Simulation summary

Within PBE, bromine incorporated on the tellurium sublattice in Se2Sn3Te (space group P-3m1) (1 out of 4) is found to have a lattice constant a of 4.389 Å, a lattice constant c of 10.65 Å, a mean distance from the doped site to its 6 nearest neighbours of 3.238 Å and a change in volume per atom of 1.054 %.
Within PBE, nitrogen incorporated on the carbon sublattice (6-fold site) in C3Ti4 (space group R-3m) (1 out of 12) is found to have a lattice constant a of 3.536 Å, a lattice constant c of 24.50 Å, a mean distance from the doped site to its 6 nearest neighbours of 2.203 Å and a change in volume per atom of -0.591 %.
baddeleyite-type HfO2 (010) (thickness t = 7.8 Å) was studied in HSE06@PBE, where its electron affinity equals 1.60 eV. When HfO2 (phase not stated) is measured, the electron affinity is 2.7 eV.
Within r²SCAN, C11b NbSi2 (001) (space group I4/mmm) (thickness t = 4.1 Å) is found to have a density of states within about 0.2 eV of the Fermi level of 0.635 states/eV per atom.